Computed values

We ran ωB97X-D3(BJ) on the transition state of the gas-phase ligand exchange PtH(CH3)2Cp + AlH3 → PtH2(CH3)Cp + AlH2(CH3) (singlet path, step 2 of 2) and found that its Pt–C distance (bond broken in the reaction) is 2.70 Å, its MBO(Pt–C) for the bond broken during the reaction is 0.17, its Al–H distance (bond broken in the reaction) is 1.89 Å, its MBO(Al–H) for the bond broken during the reaction is 0.26, its Pt-H internuclear distance for the bond formed in going from reactants to products is 1.61 Å and its MBO of the Pt–H bond that forms in the reaction is 0.62.